6.25 cat.% Sr-doped tetragonal (P42/nmc) HfO<sub>2</sub> with charge-compensating vacancies on 3.12% of the oxygen sites and the dopants filling consecutive cation planes perpendicular to the c axis of the polar phase (stress-free, Hf30Sr2O62 cell) was studied in PBEsol (remark: the same calculation in r2SCAN+rVV10 missed its lab check; the tetragonal cell is distorted, and is tetragonal only on average), where its average low-frequency dielectric constant at constant strain equals 31.2, its minimum principal value of the static relative permittivity tensor at fixed strain equals 26.9, its intermediate principal static κ at fixed strain equals 30.3 and its largest principal static relative permittivity ε^S equals 36.5.

Within PBEsol, the rutile phase of TiO<sub>2</sub> ((001) film strained 50% of the way to the lattice of RuO2, space group P42/mnm, the ideal rutile cell's axes a ≤ b, single domain at 0 K and fixed strain) (remark: the same calculation in r2SCAN+rVV10 missed its lab check; functionals disagree over twofold along one direction; undoped rutile TiO2 comes out much too soft) is found to have a Tr(ε<sub>static</sub>)/3 of 354, a static dielectric constant ε<sub>s</sub> normal to the film plane of 560, a static relative permittivity along the a axis of 249, a static relative permittivity along the b axis of 249 and a static dielectric tensor component ε<sub>cc</sub> of 560.

Within PBEsol, polar orthorhombic HfO<sub>2</sub> (space group 29) with a cation-site Ti fraction of 18.8% (stress-free, one quasi-random Hf26Ti6O64 cell) is found to have an average low-frequency dielectric constant at constant strain of 28.9, a low-frequency dielectric constant along [100], the long axis, at constant strain of 25.0, a static dielectric constant along b at fixed strain of 32.6 and an ε<sub>c</sub> at fixed strain (static, polar axis) of 29.0.

Within PBEsol, polar orthorhombic (Pca21) Hf0.5Zr0.5O2 with Lu on 6.25% of the cation sites and compensating vacancies on 1.56% of the O sites ((001) film at +2% biaxial strain, one quasi-random Hf15Zr15Lu2O63 cell) (remark: not checked against measurements) is found to have an average low-frequency dielectric constant at constant strain of 26.3, an out-of-plane static relative permittivity of the film, strain-clamped of 26.8, a direction-averaged optical permittivity of 5.24, a low-frequency dielectric constant along [100], the long axis, at constant strain of 22.4, a static dielectric constant along b at fixed strain of 29.7 and an ε<sub>c</sub> at fixed strain (static, polar axis) of 26.8.

the P21/c monoclinic phase of ZrO<sub>2</sub> with Gd dopants on 6.25% of cation sites and Ta co-dopants on 6.25% (stress-free, one quasi-random Zr28Gd2Ta2O64 cell) was studied in HSE06, where its average low-frequency dielectric constant at constant strain equals 19.9, its minimum principal value of the static relative permittivity tensor at fixed strain equals 16.5, its intermediate principal static κ at fixed strain equals 20.7 and its largest principal static relative permittivity ε^S equals 22.5.

Within PBEsol, a rock-salt MgO supercell with 2 of its 16 Mg atoms replaced by Be (one quasi-random cell, (111) film clamped to the lattice of VN, space group P1, pseudocubic axes a ≤ b ≤ c, single domain at 0 K and fixed strain) (remark: the same calculation in r2SCAN+rVV10 missed its lab check; r2SCAN+rVV10 misses the rise in permittivity seen in real (Be,Mg)O films) is found to have a Tr(ε<sub>static</sub>)/3 of 10.4, a static dielectric constant ε<sub>s</sub> normal to the film plane of 9.96, a static relative permittivity along the a axis of 9.92, a static relative permittivity along the b axis of 10.3 and a static dielectric tensor component ε<sub>cc</sub> of 10.9.

Within LDA, monoclinic P21/c Hf<sub>0.5</sub>Zr<sub>0.5</sub>O<sub>2</sub> (clamped to the polar phase's (001) plane at -3% biaxial strain, in its own lowest orientation, one quasi-random Hf16Zr16O64 cell) (remark: not checked against measurements) is found to have an average low-frequency dielectric constant at constant strain of 17.4, a static relative permittivity perpendicular to the film plane, strain held fixed, long axis along the normal and twofold axis lying in the plane of 14.9, a direction-averaged optical permittivity of 5.20, a minimum principal value of the static relative permittivity tensor at fixed strain of 14.7, an intermediate principal static κ at fixed strain of 18.1 and a largest principal static relative permittivity ε^S of 19.4.

Lu- and Nb-codoped o-ZrO<sub>2</sub> (Pca2₁), Lu at 12.5% and Nb at 12.5% of the cation sublattice (stress-free, one quasi-random Zr24Lu4Nb4O64 cell) was studied in LDA, where its average low-frequency dielectric constant at constant strain equals 25.6, its low-frequency dielectric constant along [100], the long axis, at constant strain equals 22.4, its static dielectric constant along b at fixed strain equals 28.1 and its ε<sub>c</sub> at fixed strain (static, polar axis) equals 26.2.

Within r2SCAN+rVV10, Sr-doped polar orthorhombic Hf<sub>0.5</sub>Zr<sub>0.5</sub>O<sub>2</sub> (Pca2₁) with Sr on 3.12% of cation sites and charge-compensating vacancies on 1.56% of O sites ((111) film at -1% biaxial strain, one quasi-random Zr16Hf15SrO63 cell) (remark: not checked against measurements) is found to have an average low-frequency dielectric constant at constant strain of 22.5, an out-of-plane static relative permittivity of the film, strain-clamped of 23.4, a direction-averaged optical permittivity of 4.85, a low-frequency dielectric constant along [100], the long axis, at constant strain of 19.7, a static dielectric constant along b at fixed strain of 23.5 and an ε<sub>c</sub> at fixed strain (static, polar axis) of 24.3.

Within PBEsol, Al-doped polar orthorhombic ZrO<sub>2</sub> (Pca2₁) with Al on 6.25% of cation sites and charge-compensating vacancies on 1.56% of O sites ((111) film at -1% biaxial strain, one quasi-random Zr30Al2O63 cell) (remark: not checked against measurements) is found to have an average low-frequency dielectric constant at constant strain of 37.3, an out-of-plane static relative permittivity of the film, strain-clamped of 36.9, a direction-averaged optical permittivity of 5.38, a low-frequency dielectric constant along [100], the long axis, at constant strain of 21.9, a static dielectric constant along b at fixed strain of 29.8 and an ε<sub>c</sub> at fixed strain (static, polar axis) of 60.2.

Within LDA, monoclinic HfO<sub>2</sub>, space group P21/c, doped with erbium (12.5% of cation sites) and containing 3.12% compensating oxygen vacancies (stress-free, one quasi-random Hf28Er4O62 cell) is found to have an average low-frequency dielectric constant at constant strain of 17.1, a minimum principal value of the static relative permittivity tensor at fixed strain of 14.8, an intermediate principal static κ at fixed strain of 17.4 and a largest principal static relative permittivity ε^S of 19.1.

Within LDA, the Ruddlesden–Popper (RP) compound Ba<sub>2</sub>ZrO<sub>4</sub> ((001) film at -2% biaxial strain, space group Cmce, the ideal Ruddlesden-Popper cell's axes a ≤ b, single domain at 0 K and fixed strain) (remark: not checked against measurements) is found to have a Tr(ε<sub>static</sub>)/3 of 31.3, a static dielectric constant ε<sub>s</sub> normal to the film plane of 22.5, a static relative permittivity along the a axis of 35.8, a static relative permittivity along the b axis of 35.8 and a static dielectric tensor component ε<sub>cc</sub> of 22.5.

Within HSE06, monoclinic Hf<sub>0.5</sub>Zr<sub>0.5</sub>O<sub>2</sub>, space group P21/c, doped with dysprosium (18.8% of cation sites) and containing 4.69% compensating oxygen vacancies (stress-free, one quasi-random Hf13Zr13Dy6O61 cell) is found to have an average low-frequency dielectric constant at constant strain of 17.5, a minimum principal value of the static relative permittivity tensor at fixed strain of 15.7, an intermediate principal static κ at fixed strain of 18.0 and a largest principal static relative permittivity ε^S of 19.0.

the P21/c monoclinic phase of HfO<sub>2</sub> with Y dopants on 3.12% of cation sites and Ta co-dopants on 3.12% (stress-free, one quasi-random Hf30YTaO64 cell) was studied in PBEsol, where its average low-frequency dielectric constant at constant strain equals 18.5, its minimum principal value of the static relative permittivity tensor at fixed strain equals 15.1, its intermediate principal static κ at fixed strain equals 19.1 and its largest principal static relative permittivity ε^S equals 21.3.

Within PBEsol, lutetium and tantalum co-doped tetragonal-phase HfO<sub>2</sub> (P42/nmc), at 6.25% and 6.25% of cation sites, respectively (stress-free, one quasi-random Hf28Lu2Ta2O64 cell) (remark: the same calculation in r2SCAN+rVV10 missed its lab check; the tetragonal cell is distorted, and is tetragonal only on average; functionals disagree widely) is found to have an average low-frequency dielectric constant at constant strain of 48.1, a minimum principal value of the static relative permittivity tensor at fixed strain of 21.2, an intermediate principal static κ at fixed strain of 56.3 and a largest principal static relative permittivity ε^S of 66.7.

rutile-phase TiO<sub>2</sub> containing 4 La in place of Ti and 2 vacant O sites per 8 formula units (lowest arrangement found, stress-free, space group Cc, the ideal rutile cell's axes a ≤ b, single domain at 0 K and fixed strain) was studied in r2SCAN+rVV10 with PBEsol's Born charges and ε∞ (remark: this method missed its lab check; the rutile cell is probably only metastable; the rutile cell is partly reconstructed; undoped rutile TiO2 comes out much too soft), where its Tr(ε<sub>static</sub>)/3 equals 23.3, its static relative permittivity along the a axis equals 22.2, its static relative permittivity along the b axis equals 22.2 and its static dielectric tensor component ε<sub>cc</sub> equals 25.4.